DFT results

According to DFT (r2SCAN), K2Ti2O3Se2 (C2/m) has an electron effective mass m* of 5.20 m_0.

At the DFT (r2SCAN) level, Y2Ni3RhGa4 (P-4m2) shows an atomic volume of 16.3 A^3/atom.

At the DFT (r2SCAN) level, holmium(III) sulfide (Ho₂S₃) (Pnma) shows a bulk modulus of 87 GPa.

At the r2SCAN+U level, FeHfTaO6 (P42nm) shows an electron effective mass m* of 13.00 m_0.